Simulation summary

HSE06 (partly with r²SCAN force constants) + T-matrix and Boltzmann transport gives the N_i defect in 3C-SiC (F-43m, No. 216) (charge state q = 0, spin S = 1/2) (remark: the same calculation in r2SCAN missed its lab check; leaves out scattering by the defect's spin or reorientation; may not be converged in the phonon mesh; from a small supercell, whose images affect the defect strongly) a lattice heat conductivity for 1 × 10¹⁷ defects per cubic centimetre at 300 K of 539 W/m-K, a 300 K lattice thermal conductivity at a defect density of 1E18 cm-3 of 523 W/m-K, a κ_L at 300 K with 1 × 10¹⁹ defects/cm³ of 431 W/m-K, a lattice thermal conductivity at 300 K for a defect concentration of 1 × 10²⁰ cm⁻³ of 246 W/m-K and a κ_L at 300 K with 1 × 10²¹ defects/cm³ of 104 W/m-K.